- TaNbSi (P3m1): MACE-MPA-0 (machine-learned potential) incompressibility 149 GPa
- 1T-platinum disulfide (P-3m1): rev-vdW-DF2 unit cell dimension a 3.587 Å, cell parameter along the c axis 4.882 Å, D_calc 7.912 g/cc, mean nearest-neighbour (NN) spacing 2.404 Å, mean interlayer distance 4.882 Å [measured: a = 3.543, c = 5.039 Å (Cd(OH)2 type, 293 K, X-ray powder diffraction), density = 7.7 g/cm³ (CdI2 type, single crystal, slightly Pt-deficient, hydrostatic weighing)]
- cubic NaTl (sodium thallide) (Fd-3m): DFT (PBEsol) electronic DOS in a window of about ±0.2 eV centered on the Fermi energy 0.335 states/eV per atom, mean Fermi velocity ⟨vF⟩ 7.015 10⁵ m/s
- Cd3ZnS3Se (Ima2), neutral S vacancy (site 2 of 2), 32-atom cell, from the pure elements: DFT (PBEsol) defect formation enthalpy ΔHf 2.77 eV